Task: estimate the RPBE on r2SCAN+rVV10 geometries result for the short-circuited Mo(110)/Pca2_1-Hf0.5Zr0.5O2(001)/Mo(110) heterostructure (8 cation planes thick, ordered alloy, bcc Mo strained to fit the film, abrupt single-domain model, polarization counted from cubic fluorite, with 1/6 O added for each outermost cation at its top interface, at the top electrode) (remark: the same calculation in r2SCAN+rVV10 missed its lab check; includes any change in the interface's bonding).
Answer: change in the electron barrier on polarization switching (pointing away from the electrode minus toward it) -0.08 eV